Computed values

[DFT (r2SCAN)] one N atom replacing one O atom in amorphous In-Ga-Zn oxide (In:Ga:Zn atomic ratio 2:1:3), O site with Ga–O = 1.78 Å and Zn–O = 1.88, 1.97 Å before defect formation (remark: a learned potential made the glass; not checked against measurements, and a related check on crystals missed; one site in one model): transition level above valence band (+1/-1) = 0.97 eV
[optB88-vdW//rev-vdW-DF2] the reaction Ir(cyclo[C(CH2)CHCHCHCH])* → Ir* + cyclo[C(CH2)CHCHCHCH]* on Ir(211) (remark: the same calculation in rev-vdW-DF2 missed its lab check): activation barrier from the adsorbed reactant = 1.08 eV
[scalar-relativistic MP2] free pair of neutral cobalt and mercury atoms, lowest state found, referenced to the free atoms (remark: not checked against measurements; less sure, as one determinant describes the pair poorly): interaction energy (0.9 Å apart) = 277.3 eV, interaction energy (1 Å apart) = 174.9 eV, interaction energy (1.1 Å apart) = 113.2 eV, interaction energy (1.5 Å apart) = 19.93 eV
[one-shot HSE06 on r2SCAN+rVV10 orbitals and geometries] free-standing θ-Al₂O₃(100) slab (C2/m) with 6 cation layers, Miller indices referred to a 11.8 × 2.9 × 5.6 Å cell, 2×1 surface cell, 3 H₂O adsorbed per 33 Å² cell on each surface (remark: the same calculation in r2SCAN+rVV10 missed its lab check): surface energy (mean of both faces, relative to the crystal and free H2O at 0 K) = -0.2 J/m2, energy change from the bare film (per H2O taken up, negative if favorable) = -0.594 eV
[PBE0-D3(BJ)//ωB97X-D3(BJ)] the gas-phase dissociative ionization e⁻ + Ti(NMe2) → Ti⁺ + NMe2 + 2 e⁻ (remark: not checked against measurements; a ground state's spin is unsure): thermochemical threshold energy at 0 K = 9.52 eV
[RPBE] Σ75 (7-51)[11-2] symmetric tilt grain boundary in fcc Au (remark: the same calculation in r2SCAN missed its lab check; a lower structure may exist; may depend on the cell's size; the boundary is a wide layer): grain boundary energy = 0.296 J/m²
[RPBE] L12 LaSn₃ (Pm3̄m, No. 221) (remark: the lattice has imaginary phonons at 295 K in one or more functionals): lattice constant a = 4.8644 Å; vs experiment: a = 4.77 Å (L1_2)
[ωB97M-V/SMD//B3LYP-D4] Ge–O bond cleavage in GeH(GeH₃)₂–OH (germanium cluster model) by H₃PO₄ in aqueous solution, plus 3 explicit H2O, etchant conc. 1 M, proceeding associatively (remark: this method missed its lab check; rough, as its top isn't a saddle): Gibbs energy barrier at 25 °C (largest rise from the reactants or any minimum reached first) = 46.8 kJ/mol, log10 of the Eyring rate per bond in s⁻¹ (25 °C, 1 mol/L of etchant) = 4.6, log10 of the second-order Eyring rate constant per bond in L mol⁻¹ s⁻¹ (25 °C, dilute limit) = 4.6
[r2SCAN+rVV10] one He atom on free-standing pristine graphene (remark: r2SCAN+rVV10 missed its lab check on the few such cases measured): energy relative to the free gas (at the transition state for passing through) = 10.39 eV, adsorption energy (in its physisorption well, negative if bound) = -0.018 eV, barrier to pass through the sheet from its physisorption well = 10.41 eV
[r2SCAN-D4//ωB97X-D3(BJ)] gas-phase dissociative ionization e⁻ + AlMe(NHtBu) → Al(NHtBu)⁺ + CH3 + 2 e⁻ (remark: not checked against measurements): thermochemical threshold energy at 0 K = 9.31 eV
[ωB97X-D3(BJ)] gaseous NbH(NH2)Cp(CO)3: dipole moment = 2.12 D
[PBE0-D3(BJ)//ωB97X-D3(BJ)] the gas-phase dissociative ionization e⁻ + SiMeCl3 → SiCl3⁺ + CH3 + 2 e⁻ (remark: not checked against measurements): thermochemical threshold energy at 0 K = 11.81 eV
[scalar-relativistic r2SCAN] free pair of neutral magnesium and lead atoms, lowest unrestricted SCF solution located: net number of unpaired spins (2.4 Å apart) = 2, net number of unpaired spins (2.6 Å apart) = 2
[DD-PBE0] interstitial H2O (molecular or as 2 OH) in a-In-Ga-Zn-O with In:Ga:Zn = 1:1:4, averaged over sites bordering voids (remark: a learned potential made the glass; not checked against measurements, and a related check on crystals missed): energy as two hydroxyls less that as the whole molecule = -0.70 eV
[r2SCAN ΔSCF on r2SCAN+rVV10 geometries] NH₂- and NH-covered beta-phase Si₃N₄(0001) (6.0 and 6.0 per nm², respectively), surface N atom (bonded to 2 H and Si, and to Al of the adsorbate; donating an H bond to N; 0.1 Å above the adsorbate-free surface's top heavy atom) beside intact adsorbed Al(NMe2)3, coverage 0.67 × 10¹⁴ cm⁻² (remark: its lab check passed, but had no case like this): core-level N 1s binding energy (from the vacuum level of the adsorbate-free surface, calibrated to one measured line) = 402.94 eV, core-level N 1s binding-energy shift (relative to the substrate's own line) = 2.52 eV, initial-state part of the N 1s shift (relative to the substrate's own line) = 1.80 eV, final-state (screening) part of the N 1s shift (relative to the substrate's own line) = 0.72 eV
[scalar-relativistic ωB97M-V] an isolated pair of neutral Rh and In atoms, lowest electronic state found, relative to the separate atoms (remark: not checked against measurements): interaction energy (0.8 Å apart) = 603.3 eV, interaction energy (0.9 Å apart) = 374.3 eV, interaction energy (1 Å apart) = 241.3 eV, interaction energy (1.1 Å apart) = 157.2 eV, interaction energy (1.2 Å apart) = 102.7 eV, interaction energy (1.3 Å apart) = 66.74 eV